Calculated properties

1. Si5C (Cmc21), neutral C vacancy, 60-atom cell: DFT-HSE06 (remark: doubtful: the average over energy may be far from the value at the Fermi level itself, and can even change the other way) density of states within about 0.4 eV of the Fermi level 0.028 states/eV per atom
2. ScRuNiZn (F-43m), La substituting for Sc, 1 in 8: HSE12s density of states within about 0.4 eV of the Fermi level 0.395 states/eV per atom
3. trigonal Mg3Pd4Al2 (P-3m1, #164), Ag_Pd center (8-fold site), 1-in-16 replacement: DFT-PBEsol density of states within about 0.4 eV of the Fermi level 0.362 states/eV per atom
4. rocksalt ScS, Ge_Sc center, 1-in-16 replacement: r2SCAN+SOC density of states within about 0.4 eV of the Fermi level 0.489 states/eV per atom